Computed values

At the transition-state theory on CCSD(T)//PBE0-D3(BJ) level, the gas-phase reaction InCp + H2O → In(OH) + CpH (remark: not checked against measurements; the barrier from the reactants' complex may be much higher) shows a log10 of the pseudo-first-order rate coefficient (s⁻¹) at 200 °C under 100 Pa of the co-reactant of -4.9, a log10 of the pseudo-first-order rate coefficient (s⁻¹) at 300 °C under 100 Pa of the co-reactant of -3.5 and a log10 of the pseudo-first-order rate coefficient (s⁻¹) at 400 °C under 100 Pa of the co-reactant of -2.4.

At the transition-state theory on CCSD(T)//PBE0-D3(BJ) level, the gas-phase reaction ZrMe4 + H2S → ZrMe3(SH) + CH4 (remark: not checked against measurements; the barrier from the reactants' complex may be much higher) shows a log10 of the pseudo-first-order rate coefficient (s⁻¹) at 200 °C under 100 Pa of the co-reactant of 0.4, a log10 of the pseudo-first-order rate coefficient (s⁻¹) at 300 °C under 100 Pa of the co-reactant of 0.9 and a log10 of the pseudo-first-order rate coefficient (s⁻¹) at 400 °C under 100 Pa of the co-reactant of 1.3.

At the transition-state theory on PBE0-D3(BJ) level, the gas-phase reaction CrCp2 + H2O → CrCp(OH) + CpH (remark: not checked against measurements; a ground state's spin is unsure; the products need a change of spin; the barrier from the reactants' complex may be much higher) shows a log10 of the pseudo-first-order rate coefficient (s⁻¹) at 200 °C under 100 Pa of the co-reactant of -11.6, a log10 of the pseudo-first-order rate coefficient (s⁻¹) at 300 °C under 100 Pa of the co-reactant of -9.1 and a log10 of the pseudo-first-order rate coefficient (s⁻¹) at 400 °C under 100 Pa of the co-reactant of -7.4.

According to transition-state theory on ωB97M-V//PBE0-D3(BJ), the gas-phase reaction Zr(OtBu)4 + H2S → Zr(OtBu)3(SH) + tBuOH (remark: not checked against measurements; the saddle lies below the separated products; the barrier from the reactants' complex may be much higher) has a log10 of the pseudo-first-order rate coefficient (s⁻¹) at 200 °C under 100 Pa of the co-reactant of -1.1, a log10 of the pseudo-first-order rate coefficient (s⁻¹) at 300 °C under 100 Pa of the co-reactant of -0.9 and a log10 of the pseudo-first-order rate coefficient (s⁻¹) at 400 °C under 100 Pa of the co-reactant of -0.7.